| Formula | Space group | Functional | m<sub>h</sub>* (ab plane) [mₑ] | Hole effective mass along [001] [mₑ] |
|---|---|---|---|---|
| Rb<sub>2</sub>KSbSe<sub>4</sub> | I-42m, tetragonal | r²SCAN+rVV10 | 2.0 | 1.5 |